1. Hg2BrF2 (P-1): HSE computed bandgap energy 2.80 eV
2. VYb2GdO6 (No. 12): r2SCAN+U mean atoms-in-molecules (AIM) basin volume for Gd 13.9 Å3, mean atoms-in-molecules (AIM) basin volume for Yb 14.1 Å3, mean atoms-in-molecules (AIM) basin volume for V 6.9 Å3, mean atoms-in-molecules (AIM) basin volume for O 13.2 Å3